DFT results

ordered Cd0.5Zn0.5O (Cmc2_1) was studied in DFT-HSE06, where its computed E_gap equals 1.34 eV.
Within DFT-r2SCAN, the (100) InAl2As2Sb surface (I-4m2) (4.2 Å film) is found to have an ionisation energy of 5.32 eV.
The (010) surface plane of lithium monoarsenide (LiAs) (P2_1/c) (10.5 Å film) was studied in DFT (LDA), where its E_vac − EF equals 4.40 eV.
Within mBEEF, LaCu2P2 (Fmmm) is found to have a density of states within about 0.4 eV of the Fermi energy of 0.363 states/eV per atom.
Within PET-OMat-S (machine-learned potential), Sr2CaIr (Pnma) is found to have a G_VRH of 16.47 GPa, a Hill Young's modulus EH of 41.58 GPa, a Poisson's ratio (Voigt–Reuss–Hill average) of 0.262, a longitudinal sound velocity vl (polycrystalline) of 3.193 km/s, a shear sound speed (polycrystalline) of 1.813 km/s and a Debye temperature derived from elastic moduli of 185.7 K.
Within GAM, a slab model of the (010) surface of MgCdZnTe3 (about 9 Å thick (on the ordered crystal's own axes)) is found to have an E_vac − E_CBM of 3.37 eV.
Within DFT-PBEsol, the (101) Hf5RhSb2 surface (I4/mcm) (7.3 Å film) is found to have an E_vac − EF of 3.80 eV.
A Te dopant on a S site (TeS) (site 2 of 2) in ordered AlSCl0.5Br0.5 (Cm) (1 in 12) was studied in DD-r2SCANH, where its computed widest band gap in the vicinity of the Fermi level equals 5.558 eV and its computed energy gap between occupied and unoccupied states equals 5.558 eV.
Within DFT-HSE06, Al6AsSb5 (C2) is found to have a ΔEf of -0.33 eV/atom.
As substituting for Ge in Cr3Ge (Pm-3n) (1 in 8) was studied in OFR2 (remark: doubtful: it includes the strain energy of another functional's geometry), where its substitutional energy equals 0.05 eV.
Sb substituting for P (site 2 of 2) in Cu3P2O8 (R3) (1 in 4) was studied in DFT-HSE06 (remark: not the ground state; doubtful), where its computed widest band gap in the vicinity of the Fermi level equals 2.914 eV.
The (11-20) surface plane of scandium antimonide (ScSb) (P6_3/mmc) (6.1 Å film) was studied in DFT-r2SCAN, where its mean nearest-neighbor separation equals 2.823 Å, its film thickness t from the outermost nuclear positions equals 4.382 Å and its minimum nearest-neighbour distance equals 2.804 Å.
UPO4Cl (Cmcm) was studied in DFT-r2SCAN, where its net magnetization equals 0.29 μ_B/atom.
Within DFT (LDA), Ba2AgCuO4 (P4/mmm) is found to have a bulk modulus B of 120 GPa.
A Cu dopant on a Cd site (CuCd) (next to 1 S and 3 Te) in ordered Cd0.25Zn0.75S0.75Te0.25 (P3m1) (1 in 6) was studied in DFT-HSE06 (remark: doubtful: it includes the strain energy of another functional's geometry), where its substitutional energy equals -0.14 eV.
the (10-10) Mg3Y3Pt2Al surface (P-62m) (6.4 Å film) was studied in DFT-PBEsol, where its γ_surf equals 1.30 J/m².